| Formula | Symmetry | Method | Bandwidth of hyperbolic dispersion [eV] | avg. Im ε_inter for λ from 800 to 2500 nm |
|---|---|---|---|---|
| tetragonal MgHfAgIn | P4mm, tetragonal | r²SCAN | 0.00 | 34 |
| orthorhombic MgZr₂Zn₂ | Cmmm, orthorhombic | r²SCAN | 0.00 | 29 |